Simulation summary

monoclinic ScW (P2/c) by r²SCAN → ΔEf 0.17 eV per atom
CaBe4SiP2 (R-3m) by r²SCAN → ΔEf -0.44 eV per atom
monoclinic AgAsSe3 (Pc), NSP calculation by r2SCAN+rVV10 → ΔEf -0.02 eV per atom
monoclinic MnPdGe2 (P21/m) by r²SCAN → ΔEf -0.27 eV per atom